First-principles data

With PBE, we obtain for the Mn-Pd-Ni compound Mn₂Pd₃Ni₃ [P4̄m2, tetragonal] a net magnetic moment μ of 1.2 μB/atom.
When Mn0.5Cr0.5O2 (alloy, orthorhombically distorted rutile, CaCl2 type, Pnnm) at ambient pressure is measured, the saturation moment per atom is 0.107 μB. Calculations on chromium manganese oxide (CrMnO₄) [Cmmm, orthorhombic] (under 5 GPa) with PBEsol yield a net magnetic moment μ of 0.2 μB/atom.
Calculations on Ba₂CrSbO₆ [Fm3̄m, cubic] with PBE+U yield a net magnetic moment μ of 0.0 μB/atom.
Calculations on the Mg-Er compound MgEr [Pm3̄m, cubic] with PBEsol yield a net magnetic moment μ of 1.2 μB/atom.
Calculations on Cr2SeTe [P4mm] with rev-vdW-DF2 yield a net magnetic moment μ of 0.2 μB/atom.
With PW91, we obtain for VPtSe₂Te₂ [P2/m, monoclinic] (lattice fixed to that of WPtSe₂Te₂) a net magnetic moment μ of 0.3 μB/atom.
Calculations on manganese platinum nickel antimonide (Mn₃PtNi₂Sb₃) [P3m1, trigonal] (-3% biaxial (0001) strain at constant perpendicular cell length) with PBEsol yield a net magnetic moment μ of 1.3 μB/atom.
With LDA (VWN), we obtain for the Co-Al compound CoAl [R3̄m, rhombohedral] ((0001) biaxial strain, ε = -2%) a net magnetic moment μ of 0.0 μB/atom.
With r2SCAN, we obtain for iron hafnium oxide (FeHfO₃) [R3̄, rhombohedral] a net magnetic moment μ of 0.8 μB/atom.
With r2SCAN, we obtain for sodium zinc iron fluoride (Na₂ZnFeF₇) [Ima2, orthorhombic] a net magnetic moment μ of 0.0 μB/atom.
Calculations on rubidium cobalt fluoride (Rb₃Co₂F₇) [Fmm2, orthorhombic] with r2SCAN yield a net magnetic moment μ of 0.5 μB/atom.
Calculations on cobalt chromium oxide (CoCrO₃) [R3c, rhombohedral] with PBE+U yield a net magnetic moment μ of 0.6 μB/atom.
With PBEsol, we obtain for the Co-Ag-Cu compound CoAgCu₂ [P4/mmm, tetragonal] (under 2.5 GPa) a net magnetic moment μ of 0.4 μB/atom.
Calculations on a 2D form of copper fluoride (CuF₂) (+2.4% in-plane biaxial strain) with RPBE+D3 yield a net magnetic moment μ of 0.3 μB/atom.
Calculations on strontium manganese tantalum oxide (Sr₄MnTaO₈) [Cmmm, orthorhombic] with r2SCAN yield a net magnetic moment μ of 0.0 μB/atom.
Calculations on LuGd2Ru4Ge4 [Immm] with PBE+U yield a net magnetic moment μ of 1.3 μB/atom.